First-principles data

Formula	System	Functional	Remark	Mg doping energy relative to NaCl-structure MgO as reactant and monoclinic HfO2 as product [eV per Mg]
freestanding Hf0.5Zr0.5O2 membrane with (001) faces and 6 cation layers, derived from the monoclinic P21/c polymorph	Hf and Zr on alternating planes, 2×1 lateral cell, bare faces, 1 Mg_Hf + 1 V_O in each 53 Å² cell, dopants at the film centre	r²SCAN on r²SCAN+rVV10 geometries	not checked against measurements	1.374